LaY2Cd3 (space group #164) by SCAN (remark: doubtful: it includes the strain energy of another functional's geometry) -> energy of mixing from LaCd and YCd in the Pm-3m structure 17.68 meV/atom